HfTiS4 [P2/m] was studied in HSE06, where its computed minimum direct band gap equals 1.024 eV.
Within PBEsol, Al1 Cu1 Ru1 [Fmmm] (+2.4% uniaxial strain along [001], other dimensions held) is found to have a mean density of states in a window of roughly ±0.2 eV centred on E_F of 0.638 states/eV per atom, a strain-induced change in total energy of 5.333 meV atom⁻¹ and a σ_uniaxial (tensile > 0) of 5.250 GPa.
Experimentally, PbSe (Fm-3m) has a band gap of 0.27 eV (halite). Within B3LYP, rock salt PbSe is found to have a computed bandgap energy of 1.47 eV.
Within SevenNet-0 (machine-learned potential), H3 Mn1 Rb1 [Pm-3m] is found to have a V/N of 12.7 A^3/atom.
Within PW91, pyrite-type RuSe2 is found to have a computed minimum direct band gap of 0.575 eV.
As1 Ga6 Sb5 [Cm] was studied in LDA, where its V/N equals 26.8 A^3/atom.
Within PBE, GaAlP2 [P3m1] (+1.5% uniaxial strain along [11-20]) is found to have a m_e* of 0.40 mₑ.
Ni3 Pd1 Si2 Sn2 [Pm] was studied in WC, where its V/N equals 15.3 A^3/atom.
Sr2RuO2S2 [Imm2] was studied in PBEsol, where its mean density of states in a window of roughly ±0.2 eV centred on E_F equals 0.434 states/eV per atom.
Hf1 O6 Pb2 Sn1 [I4/m] (at 8 GPa) was studied in PBEsol (remark: doubtful), where its lattice constant c equals 8.168 Å and its ⟨d⟩ from the Hf site to its 6 NNs equals 2.039 Å.
Within PET-OMat-S (machine-learned potential), Cd4 Ga1 Ni5 [P4/m] is found to have a ΔH_f of -0.05 eV/atom.
Hg3 S2 Se1 [P3m1] was studied in PBEsol, where its G_VRH equals 15.12 GPa, its E_VRH equals 41.64 GPa, its C11 equals 82.33 GPa, its C12 equals 45.84 GPa, its C13 equals 41.02 GPa and its C33 equals 89.48 GPa.